Simulation summary

[LDA] AuClRb2 in R-3m, S_Cl, substitution level 1/7: total spin moment per cell = 1 μB, largest local spin magnetic moment μ_spin = 0.692 μB
[LDA] Al7As3P3Sb in Imm2, V_As^0 (site 3 of 3), supercell of 28 atoms (remark: doubtful): total spin moment per cell = 0.000 μB, largest local spin magnetic moment μ_spin = 0.000 μB
[r²SCAN] GdCu4In in F-43m, neutral Cu-on-In antisite, 24-atom cell (remark: doubtful): total spin moment per cell = 29.11 μB, largest local spin magnetic moment μ_spin = 6.838 μB
[HSE] In2S2Te in I41md, As substituting for S, 1 in 12 (remark: doubtful): total spin moment per cell = 0.500 μB, largest local spin magnetic moment μ_spin = 0.177 μB
[HSE] Sc2MnTeO8 in Cmmm, V substituting for Te, 1 in 4 (remark: doubtful): total spin moment per cell = 11 μB
[rVV10] MgO3Zn2 in Amm2, Cu_Zn (site 3 of 4), substitution level 1/8: total spin moment per cell = 1 μB, largest local spin magnetic moment μ_spin = 0.586 μB
[GGA-PBEsol] O4PuSr in R-3m, N_O (4-fold site), substitution level 1/16: total spin moment per cell = 7 μB, largest local spin magnetic moment μ_spin = 1.965 μB
[GGA-PBEsol] Al2Ru in I4/mmm, Mn_Al, substitution level 1/32: total spin moment per cell = 3.932 μB, largest local spin magnetic moment μ_spin = 3.394 μB
[r2SCAN+rVV10] eulytite (Bi4O12Si3), Co_Bi, substitution level 1/8: total spin moment per cell = 4 μB, largest local spin magnetic moment μ_spin = 2.922 μB
[M06-SX] rock-salt NpP, Se_P, Se doping level: 25%: total spin moment per cell = 14.48 μB, largest local spin magnetic moment μ_spin = 3.499 μB
[rVV10] CaH4O4P2 in C2/c, V_H^0 (site 1 of 2), supercell of 66 atoms: total spin moment per cell = 1 μB, largest local spin magnetic moment μ_spin = 0.127 μB
[GGA-PBEsol] CsO8S2V in P-3, Vac_O^0 (2-fold site), supercell of 36 atoms: total spin moment per cell = 6 μB, largest local spin magnetic moment μ_spin = 1.661 μB